rev-vdW-DF2 gives an ordered monolayer of the phosphonic acid C6H7O3P (R-PO(OH)2 → RPO3H* + ½ H2, R = phenyl) on clean Ni(111) (4.81 molecules per square nanometre, with 2 in the computational cell) (remark: not checked against measurements; uncertain by about 0.2 μB) a m_spin(coated FM slab) − m_spin(uncoated FM slab) of 0.2 μB per molecule.
r²SCAN+rVV10 gives polar orthorhombic ZrO2 (space group Pca2_1) with 3.12% of the cations replaced by Ba and 3.12% by W (σ = 0, Zr30BaWO64 SQS (one configuration), monodomain, direction 1 = longest axis, direction 3 = +P defined from the fluorite structure) (remark: not checked against measurements) a piezoelectric constant e33 of -2.11 C/m2, a piezoelectric constant e31 of -2.64 C/m2, a piezoelectric constant e32 of -1.99 C/m2, a piezoelectric constant e15 of -0.32 C/m2 and a piezoelectric constant e24 of 0.82 C/m2.
r²SCAN+rVV10 gives a short-circuited TiN(111)/Hf0.5Zr0.5O2(001)/TiN(111) capacitor with a polar Pca2_1 film and Ti-terminated electrodes (8 cation planes thick, ordered alloy, rock-salt TiN strained to fit the film, single domain, polarization counted from cubic fluorite, with Si in place of all the outermost cations at its top interface, polarized away from the top interface) (remark: not checked against measurements; an interface reacted; the film became distorted at an interface; the reference film became distorted at an interface) a top-interface n-type SBH change from its stoichiometric value of 0.61 eV.
ωB97M-V//ωB97X-D3(BJ) gives the pre-reaction complex of the gas-phase ligand exchange Al(C2H5)F2 + Zn(C2H5)2 → Al(C2H5)2F + Zn(C2H5)F (singlet spin state) (remark: not checked against measurements) a relative enthalpy ΔH at 298 K (isolated reactants taken as zero) of -70.6 kJ/mol.
r²SCAN+rVV10 predicts that an MFM capacitor at V = 0 (film: Pca21 Hf0.5Zr0.5O2 (001), both electrodes: Mo (110)) (8 cation planes thick, ordered alloy, bcc Mo strained to fit the film, abrupt single-domain model, polarization counted from cubic fluorite, with Sc in place of all the outermost cations and 1/2 O removed for each outermost cation at its top interface, polarized toward the top interface, at the interface that the polarization points away from) (remark: not checked against measurements; the film became distorted at an interface) has a number of contacts per unit area between film Zr and electrode Mo atoms of 13.9 per nm², a shortest contact distance between film Zr and electrode Mo atoms of 2.94 angstrom and a mean separation of film Zr and electrode Mo atoms in contact across the interface of 3.38 angstrom.
PBEsol on r²SCAN geometries gives Mo migration by the vacancy mechanism in TiSi (Pnma) (on Ti's site, paired with a vacancy of Ti, axes b < c < a) (remark: not checked against measurements; activation energies built on it missed their lab check) an activation energy for migration in the [010] direction of 3.92 eV, an upper bound on the migration barrier for three-dimensional diffusion of 4.14 eV and a maximum saddle-point energy of the dopant-moving jumps, with the lowest dopant–vacancy pair as zero of 3.92 eV.
RPBE//rev-vdW-DF2 gives the reaction SiH2I2* → SiH2I* + I* on Si-terminated PtSi(011) (axes b < a < c) precovered with 17.7 Pt per nm² (1.58 nm² cell) (remark: not checked against measurements; an adsorbed state may be short-lived; it may split as it lands; the surface itself rearranges) a reaction energy relative to isolated adsorbed species, without coadsorbate interactions of -1.69 eV.
DFT-r2SCAN gives the N-for-O substitution with H introduced near the bixbyite In2O3(001)/amorphous Al2O3 heterointerface (located in bixbyite-type In2O3 at a distance of 7.2 Å from interface 1) (remark: one site in one model; shallow levels aren't counted; the passivant doesn't stay bonded at the defect; includes a wider rearrangement of the stack; its depth differs with its charge) a lowest-energy charge state when the Fermi level lies at the valence band edge of bixbyite In2O3 of 5 e.
LDA on r²SCAN+rVV10 geometries gives a freestanding HfO2 membrane with (111) faces and 6 cation layers, derived from the polar oIII polymorph (Pca2_1) (polarization axis c, 1×2 in-plane supercell with 2 H⁺ bound to the negatively poled face and 2 OH⁻ to the positively poled face, 1 Si replacing Hf per 90 Å² in the latter's outermost cation layer) (remark: not checked against measurements; sensitive to the arrangement of H) a Δ[E_vac(+P face) − E_vac(−P face)] on doping of 0.20 eV.
r²SCAN+rVV10//rev-vdW-DF2 predicts that N2H4 adsorbed on the Ru(0001) surface precovered with 5.9 × 10^14 Cl atoms/cm² (1.02 nm² surface supercell) (remark: the same calculation in rev-vdW-DF2 missed its lab check on clean surfaces) has an adsorbate binding energy (negative = attractive) of -2.03 eV and a ΔE_ads relative to the clean surface (positive = weaker adsorption) of -0.12 eV.
TASK on r²SCAN geometries gives Zn2SnO4 (P4122) with Ce on 25% of the Sn sites (3.1×10²¹ cm⁻³) (periodic array of neutral dopants, at the undoped r2SCAN lattice, no spin-orbit coupling) (remark: not checked against measurements) a calculated mean energy of the Ce f level in the gap (above the valence band edge) of 2.93 eV, a calculated bottom of the Ce f level in the gap (above the valence band edge) of 2.49 eV, a calculated top of the Ce f level in the gap (above the valence band edge) of 3.56 eV, a filling of the Ce f level in the gap of 0.0 % and a share on Ce of the Ce f level in the gap of 95 %.
r²SCAN+rVV10//rev-vdW-DF2 gives Al(CH3)3 adsorbate on NiAl(100), Al-terminated (remark: the same calculation in rev-vdW-DF2 missed its lab check; some starts fell apart, so it may be short-lived) an adsorbate binding energy (negative = attractive) of -1.74 eV and an E_form (ref. Al(s), CH4(g), H2(g)) of 0.44 eV.
transition-state theory on RPBE//r²SCAN+rVV10 predicts that the reaction O-H* + HfCl4 → O-HfCl3* + HCl (first ligand exchange) on chlorinated α-Al2O3(0001) with 5.1 terminal Cl and 5.1 bridging OH per nm² (1.37 nm² surface cell) (remark: r2SCAN+rVV10 missed its lab check on barriers) has a log_10 r for barrier crossing from the gas phase (r in s⁻¹ per unoccupied site, p = 1 Torr, T = 100 °C) of -52.1, a log_10 r for barrier crossing from the gas phase (r in s⁻¹ per unoccupied site, p = 1 Torr, T = 200 °C) of -41.1, a log_10 r for barrier crossing from the gas phase (r in s⁻¹ per unoccupied site, p = 1 Torr, T = 300 °C) of -33.8 and a log_10 r for barrier crossing from the gas phase (r in s⁻¹ per unoccupied site, p = 1 Torr, T = 400 °C) of -28.7.
HISS predicts that N on Ge's site with added H near the interface of pseudomorphic Si0.5Ge0.5 on Si(001) (3.1 Å deep in Si0.5Ge0.5, measured from interface 1) (remark: one site in one model; not checked against measurements) has an energy gain on capture of a free H atom (positive if bound) without change of the charge state -1 of 2.56 eV and an energy released on binding a free H atom with the Fermi level at the bottom of the Si0.5Ge0.5 conduction band of 2.56 eV.
TASK on r²SCAN+rVV10 geometries predicts that a wurtzite-structured Al0.67Sc0.33N(0001) thin film with ruthenium (0001) top and bottom electrodes shorted together (8 cation planes thick, ordered alloy with zigzag chains of the rarer cation, hcp Ru strained to fit the film, abrupt single-domain model, with 1/3 N added for each outermost cation at its top interface, at the top electrode) (remark: the same calculation in r2SCAN+rVV10 missed its lab check; includes any change in the interface's bonding) has an electron barrier with polarization pointing away from the electrode minus that with it pointing toward the electrode of 0.17 eV.
DFT-HSE06 gives Li replacing Si in sinoite (Si2ON2) a Li dopant offset from the lattice site at q = +1 of 2.51 angstrom.
DFT-r2SCAN predicts that S replacing As neighboring N replacing As in zinc-blende GaAs (charge +1, Cs symmetry, local vibrational mode: the highest of 3) (remark: the cell may be too small) has a harmonic vibrational frequency of 474 1/cm, an ω_harm (64-site cell, 1 k-point) of 469 1/cm and a harmonic wavenumber after ¹⁴N → ¹⁵N isotopic substitution at the defect N atom of 459 1/cm.
DD-r²SCAN predicts that a Ga vacancy neighboring Be replacing Ga in α-GaN (total magnetization (μB): 1 for q = +1, 0 for q = 0, metastable minimum for q = 0) (remark: the same atoms are lower as another defect; such barriers missed their lab check, and real ones can be far lower) has a height of the crossing point above the initial-state minimum in the configuration coordinate diagram, electron capture at q = +1 of 0.37 eV, a Marcus-theory energy barrier to electron capture, initial charge +1 of 0.33 eV and a Marcus barrier for hole capture in charge state 0 of 0.59 eV.
HISS predicts that hydrogen interstitial near the heterointerface of an amorphous La2O3 film on amorphous SiO2 (5.5 Å from interface 1 in a-La2O3, coordinated by 1 La and 1 O in the +2 charge state and by 4 La in the -1 charge state) (remark: one site in one model; a metastable level in HSE06; the H stays a proton, with its electrons on the stack's own atoms; not converged with the cell's size; its depth differs with its charge; the same calculation in HSE06 missed its lab check) has a (0/-1) charge transition level above the a-La2O3 VBM of 2.63 eV.
r²SCAN+rVV10 predicts that the etch step (*Ge)(*GeH)2Ge(OH) + H2O(g) + NH3(g) → (*Ge)(*GeH)Ge(OH)2 + *GeH2 + NH3(g) (H2O breaking the Ge-Ge chain bond, with NH3 as the proton's relay) on Ge(110):H (1 H per top Ge) (1.36 nm² supercell) has a length of the new germanium–oxygen bond in the reaction product of 1.80 angstrom and a length of the new germanium–hydrogen bond in the reaction product of 1.53 angstrom.
HSE06-D3(BJ)//r²SCAN+rVV10 predicts that the reaction O-Al(iBu)2* + NH3 → O-Al(iBu)(NH2)* + isobutane (co-reactant's ligand exchange; following O-H* + Al(iBu)3 → O-Al(iBu)2* + isobutane; the grafted Al is bonded to one O and one OH of the surface) on hydroxylated α-cristobalite SiO2(101) (single silanols, 4.9 OH/nm²) (1.63 nm² surface cell) has a calculated electronic gap of the thin slab model with its surface states prior to the reaction step of 5.10 eV, an ε_HOMO of the starting slab relative to the vacuum level of -6.52 eV, a lowest unoccupied energy level of the starting slab with respect to vacuum of -1.42 eV, a calculated band gap Eg of the thin slab with surface states at the transition-state geometry of 5.68 eV, a calculated gap between the highest occupied and lowest unoccupied levels of the reacted thin slab (surface states included, any gaseous product removed) of 6.03 eV and a post-reaction HOMO level of the slab relative to E_vac (any gaseous by-product removed) of -7.22 eV.
DD-PBE0 on HSE06 geometries gives a N vacancy neighboring B replacing Al in w-AlN (charge +2, spin 1/2, about Cs symmetry, nucleus: Al with 3 N at 1.82 to 1.83 Å, 3.45 Å from the atom with the most spin) (remark: the isotropic part lacks core polarization) an isotropic component of the aluminum-27 hyperfine interaction of 4.60 MHz and a ²⁷Al dipolar hyperfine coupling b (A∥ = a_iso + 2b) of 6.88 MHz.
r²SCAN+rVV10 predicts that the etch step CH3F(g) → CH3 (on 3 Re) + F (on 3 Re) (CH3F breaking its C-F bond) on clean Re(0001) (surface unit cell of 1.05 nm²) (remark: not checked against measurements) has a barrier height measured from the adsorbed state of 1.20 eV, a transition-state energy vs. reactants at infinite separation of 0.78 eV, a transition-state energy relative to the final state, ETS − EFS of 2.94 eV and an overall activation barrier (maximum energy increase from any state to a subsequent one) of 1.20 eV.
r²SCAN with a full core hole gives an O atom (neighbours Ga at 1.90 Å (which has 4 O), Zn at 1.96 Å (5 O), In at 2.07 Å (4 O); 2.66 Å from the defect) at an O vacancy (charge 0; the missing O was bonded to 4 In; nearest metals In at 2.0 Å, In at 2.1 Å, In at 2.5 Å, In at 2.5 Å and Ga at 3.5 Å) in amorphous InGaZnO4 of low density (5.53 g/cm³) (1 eV broadening, energy scale calibrated to ZnO's measured peak) (remark: not checked against measurements; a learned potential made the glass) a σ_peak (O K-edge absorption, 1st of 3 peaks) of 1.21 Mb, an O K-edge XAS peak cross-section (peak 2 of 3) of 0.88 Mb and an O K-edge absorption cross section at the 3rd of 3 peaks of 0.39 Mb.